First-principles data

Formula	Space group	System	Method	Work function [eV]
Nb2Co3Cu	Ama2	(010) surface plane, 8.2 Å slab	HSE06	4.15